Simulation summary

When the gas-phase reaction MoOCl2F2 + HF → MoOClF3 + HCl is calculated with CCSD(T)//ωB97X-D3(BJ) (remark: the same calculation in ωB97M-V missed its lab check on transition metals' reaction enthalpies), the reaction enthalpy at 298 K is -10.8 kJ/mol.
When the reaction H(g) + SiH2Cl* → SiH2* + HCl(g) (abstraction by a radical) at a surface C atom on otherwise H-covered diamond(001)-2×1 (a neighbouring C bears H, 1.01 nm² cell) is calculated with transition-state theory on r2SCAN+rVV10 (remark: this method missed its lab check on barriers), the log10 of the rate of crossing the barrier in s⁻¹ (from the gas at 1 Torr, per free site, 700 °C) is 3.0, the log10 of the rate of crossing the barrier in s⁻¹ (from the gas at 1 Torr, per free site, 900 °C) is 3.4 and the log10 of the rate of crossing the barrier in s⁻¹ (from the gas at 1 Torr, per free site, 1100 °C) is 3.8.